PBEsol+D3 predicts that CdZnTe2 (P3m1) (+1.5% biaxial strain parallel to (0001)) (remark: without LO-TO splitting) has an ω_max(Γ) of 189 cm^-1.
MACE-MPA-0 (machine-learned potential) predicts that Al2InN3 (Cmc21) ((001) biaxial strain, ε∥ = +3%, ε⊥ = 0) (remark: without LO-TO splitting) has an ω_max(Γ) of 649 cm^-1.
MACE-MPA-0 (machine-learned potential) gives LiAu2PbSn2 (R3m) (remark: without LO-TO splitting) an ω_max(Γ) of 229 cm^-1.
SevenNet-0 (machine-learned potential) predicts that Sr2HfSnO6 (Fm-3m) (remark: without LO-TO splitting) has an ω_max(Γ) of 791 cm^-1.